Computed values

- Al2InN6Sc2Y (Cm), +4.5% shear strain between [001] and [010]: PBEsol (remark: without LO-TO splitting) highest zone-center phonon 665 cm⁻¹
- CdMg3O6Zn2 (P3m1): WC hole mass (harmonic mean over directions) 0.822 m_e